First-principles data

[PBE+D2] CdO (cadmium oxide), (110) film, thickness: approx. 14 Å: E_vac − E_VBM = 5.65 eV